Crystal  Symmetry  Theory  Magnetization M [μB/atom]
N₄₀RhSc₈Ti₃₁  P4/m  r2SCAN meta-GGA  0.0
Ag₄I₄S₁₈W₉  C2  r2SCAN+rVV10  0.0
CuNiSc  I4mm  r2SCAN meta-GGA  0.0
HfGe4O10  Pnnm  r2SCAN meta-GGA  0.0